First-principles data

| formula | space group | functional | ρ [g cm⁻³] | formation energy ΔE_cp relative to the most competing phases [meV per atom] | cohesive energy of the solid [eV/atom] | electronic DOS g(E_F) [per eV per atom] |
|---|---|---|---|---|---|---|
| SrMn2Co2Ge3 | P4mm | r²SCAN | 6.33 | 184 | 3.89 | 0.58 |